crystal & system & functional & remark & result \\
\hline
a-SiO$_{2}$ with 4.1 F/nm² & reaction RuCp2 → Ru(C5H5)* + C5H5* (opening one of the surface's Si-O bonds; RuCp2 = bis(cyclopentadienyl)ruthenium), supercell area 1.45 nm², p$_{gas}$ = 10 Pa & transition-state theory on HSE06-D3(BJ)//r²SCAN+rVV10 & r2SCAN+rVV10 missed its lab check on sticking probabilities; one patch of a glass that a learned potential made; the product can fall back, so it assumes a further step that takes 1 s; the slab has a lower form & log10(r$_{net}$ / s⁻¹) per site at 150 °C, competing reactions neglected -44.4; log10(r$_{net}$ / s⁻¹) per site at 250 °C, competing reactions neglected -38.2; log10(r$_{net}$ / s⁻¹) per site at 350 °C, competing reactions neglected -34.0; log10(r$_{net}$ / s⁻¹) per site at 450 °C, competing reactions neglected -30.9 \\
Co native oxide surface model: wurtzite CoO(0001), 5.7 OH/nm², all bridging & reaction O-[C3H9Si]* + HfCl4 → O-HfCl3* + [C3H9Si]Cl at a full inhibitor layer of (dimethylamino)trimethylsilane (bound by SiMe3(NMe2) + H* → SiC3H9* + C2H7N; 2.8 per nm²), supercell area 1.40 nm², p$_{gas}$ = 10 Pa & transition-state theory on HSE06-D3(BJ)//r²SCAN+rVV10 & not checked against measurements; other bonds change too; with estimated vibrations & log10(r$_{net}$ / s⁻¹) per site at 150 °C, competing reactions neglected -9.6; log10(r$_{net}$ / s⁻¹) per site at 250 °C, competing reactions neglected -8.3; log10(r$_{net}$ / s⁻¹) per site at 350 °C, competing reactions neglected -7.3 \\
clean Cu(100) & reaction [C6H6N]* + MoCl5 → Cl* + [C6H6N]MoCl4* at a full inhibitor layer of aniline (bound by aniline → C6H6N* + ½ H2; 3.9 per nm²), supercell area 1.01 nm², p$_{gas}$ = 10 Pa & transition-state theory on optB88-vdW//r²SCAN+rVV10 & not checked against measurements; from a constrained structure, not a true saddle; the adsorbed precursor is ionized, so this holds only at about one per cell; the top may be a constrained point on the way into the layer; with estimated vibrations & log10(r$_{net}$ / s⁻¹) per site at 250 °C, competing reactions neglected -9.2; log10(r$_{net}$ / s⁻¹) per site at 400 °C, competing reactions neglected -7.2; log10(r$_{net}$ / s⁻¹) per site at 550 °C, competing reactions neglected -5.9 \\
clean W(110) & reaction Ru(tmm)(CO)3 → C7H5O3Ru* + H* (by C-H scission; Ru(tmm)(CO)3 = tricarbonyl(trimethylenemethane)ruthenium) at a full inhibitor layer of acetylacetone (enol) (bound by Hacac → C5H7O2* + ½ H2; 2.7 per nm²), supercell area 1.48 nm², p$_{gas}$ = 10 Pa & transition-state theory on rev-vdW-DF2//r²SCAN+rVV10 & not checked against measurements; an unconfirmed saddle; assumes that the H is carried off; the top may be a constrained point on the way into the layer; with estimated vibrations & log10(r$_{net}$ / s⁻¹) per site at 150 °C, competing reactions neglected -27.6; log10(r$_{net}$ / s⁻¹) per site at 250 °C, competing reactions neglected -23.0; log10(r$_{net}$ / s⁻¹) per site at 350 °C, competing reactions neglected -19.8 \\
clean Ru(0001) & reaction Hf(NMe2)4 → C8H23HfN4* + H* (by C-H scission; Hf(NMe2)4 = tetrakis(dimethylamido)hafnium) at a full inhibitor layer of benzenethiol (bound by PhSH → C6H5S* + ½ H2; 1.9 per nm²), supercell area 1.57 nm², p$_{gas}$ = 10 Pa & transition-state theory on r²SCAN+rVV10 & not checked against measurements; assumes that the H is carried off; the inhibitors move aside, over an unknown barrier; with estimated vibrations & log10(r$_{net}$ / s⁻¹) per site at 150 °C, competing reactions neglected -3.5; log10(r$_{net}$ / s⁻¹) per site at 250 °C, competing reactions neglected -4.1; log10(r$_{net}$ / s⁻¹) per site at 350 °C, competing reactions neglected -4.5 \\
a-Si$_{3}$N$_{4}$ with 4.3 NH$_{2}$/nm² and 4.3 NH/nm² & reaction N-H* + MoCp2H2 → N-MoH(C5H5)2* + H2 (MoCp2H2 = bis(cyclopentadienyl)dihydridomolybdenum) at a full inhibitor layer of acetic acid (bound by AcOH + NH2* → C2H3O2* + NH3; 4.3 per nm²), less one molecule per cell,, supercell area 1.16 nm², p$_{gas}$ = 10 Pa & transition-state theory on r²SCAN+rVV10 & not checked against measurements; a structure isn't fully relaxed; from a constrained structure, not a true saddle; its edge-sharing tetrahedra may be unusually reactive; one patch of a glass that a learned potential made; the slab has a lower form; with estimated vibrations & log10(r$_{net}$ / s⁻¹) per site at 150 °C, competing reactions neglected -30.9; log10(r$_{net}$ / s⁻¹) per site at 250 °C, competing reactions neglected -25.3; log10(r$_{net}$ / s⁻¹) per site at 350 °C, competing reactions neglected -21.5 \\
aminated (001) facet of monoclinic HfO$_{2}$ with bridge sites occupied by NH$_{2}$ at 3.8 groups/nm² and OH at 3.8 groups/nm² & reaction O-H* + MoCl5 → O-MoCl4* + HCl, supercell area 1.06 nm², p$_{gas}$ = 10 Pa & transition-state theory on HSE06-D3(BJ)//r²SCAN+rVV10 & r2SCAN+rVV10 missed its lab check on sticking probabilities; the adsorbed molecule has a nearly broken bond; the slab has a lower form; with estimated vibrations & log10(r$_{net}$ / s⁻¹) per site at 150 °C, competing reactions neglected 4.2; log10(r$_{net}$ / s⁻¹) per site at 250 °C, competing reactions neglected 4.1; log10(r$_{net}$ / s⁻¹) per site at 350 °C, competing reactions neglected 4.1; log10(r$_{net}$ / s⁻¹) per site at 450 °C, competing reactions neglected 4.1 \\
TiN(100) (clean surface) & reaction [C2H5S]* + Mo(CO)6 → [C2H5S]Mo(CO)5* + CO at a full inhibitor layer of ethanethiol (bound by EtSH → C2H5S* + ½ H2; 5.0 per nm²), less one molecule per cell,, supercell area 1.78 nm², p$_{gas}$ = 10 Pa & transition-state theory on rev-vdW-DF2//r²SCAN+rVV10 & not checked against measurements; other bonds change too; with estimated vibrations & log10(r$_{net}$ / s⁻¹) per site at 150 °C, competing reactions neglected -8.3; log10(r$_{net}$ / s⁻¹) per site at 250 °C, competing reactions neglected -7.1; log10(r$_{net}$ / s⁻¹) per site at 350 °C, competing reactions neglected -6.3 \\
Si(110), with one H on each top Si atom & reaction Ru(dmbd)(CO)3 → Ru(dmbd)(CO)2* + CO (Ru(dmbd)(CO)3 = tricarbonyl(2,3-dimethylbutadiene)ruthenium), 1.25 nm² cell, gas at 10 Pa & transition-state theory on HSE06-D3(BJ)//r²SCAN+rVV10 & r2SCAN+rVV10 missed its lab check on sticking probabilities & log10(r$_{net}$ / s⁻¹) per site at 150 °C, competing reactions neglected -13.6; log10(r$_{net}$ / s⁻¹) per site at 250 °C, competing reactions neglected -11.1; log10(r$_{net}$ / s⁻¹) per site at 350 °C, competing reactions neglected -9.4; log10(r$_{net}$ / s⁻¹) per site at 450 °C, competing reactions neglected -8.1 \\